Calculated properties

Within DFT (PBEsol), CrW$_2$CN$_2$ (Amm2) (+1% uniaxial strain along [100], other dimensions held) is found to have a mean distance to the nearest neighbour of 2.133 Å, a shortest distance from C to its first shell of neighbours of 2.167 Å and a longest distance from C to its first shell of neighbours of 2.169 Å.